Calculated properties

TaMoS2Se2 (space group P-6m2), neutral Se vacancy, 24-atom cell / rev-vdW-DF2 / near-Fermi-level density of states (DOS, window half-width ≈ 0.4 eV) 0.437 states/eV per atom